DFT results

Within DFT (r2SCAN), Ti substituting for Al at the coincidence interface of RuAl(110) with Ti-terminated TiN(111) (one solute atom per 1.64 nm², matched at 13:21 surface cells, rotated by 11.3°, TiN strained by 1.7% and -1.2%) (remark: not checked against measurements; an idealized interface, with no sites tried inside the TiN; the conductor would break within itself first) is found to have a free surface segregation energy, bulk RuAl substitutional site → RuAl fracture surface (negative when surface-bound) of -0.07 eV.